Computed values

| crystal | symmetry | system | theory | remark | γ_surf [J m⁻²] |
|---|---|---|---|---|---|
| Tl2GaGe2Si2BO12 | I-4 | (211) surface | r2SCAN | perhaps lowered by a distortion | 1.1 |
| orthorhombic In3Te2S | Imm2 | (101)-oriented surface | r2SCAN | - | 0.2 |
| triclinic Ti2KCs5O7 | P-1 | (01-1)-oriented surface | r2SCAN | - | 0.3 |
| monoclinic Au9Na7S8 | C2 | (11-1)-oriented surface | PBEsol | - | 0.3 |
| rhombohedral Ni4Co3LiSi14 | R3 | (3-1-21)-oriented surface, no spin | r2SCAN | - | 1.2 |
| tetragonal Ga2MgSiAs4 | I-4 | (110)-oriented surface | r²SCAN+rVV10 | - | 1.0 |
| hexagonal Be2Co | P-62m | (20-21)-oriented surface | r2SCAN | perhaps lowered by a distortion | 2.4 |
| monoclinic Ac2Si2O7 | P21/c | (010)-oriented surface | r2SCAN | - | 0.9 |
| tetragonal Bi2MgCs4 | I4/mcm | (110)-oriented surface | r2SCAN | - | 0.1 |
| alpha-carbon tetrafluoride | C2/c | (20-3)-oriented surface | r²SCAN+rVV10 | - | 0.1 |
| rhombohedral ScTbSe2 | R-3m | (10-14)-oriented surface | r2SCAN | - | 0.5 |
| monoclinic Hf12MgLi3N16 | C2/m | (110)-oriented surface | r2SCAN | - | 1.8 |
| cubic PbSr3Te4 | Pm-3m | (310)-oriented surface | r²SCAN+rVV10 | - | 0.5 |
| Hf6O | R-3 | (0001) surface | r2SCAN | - | 1.8 |
| cubic Mg3GeN | Pm-3m | (310)-oriented surface | r2SCAN | - | 1.0 |
| KCaCdAlS4 | Pc | (101) surface | r2SCAN | - | 0.5 |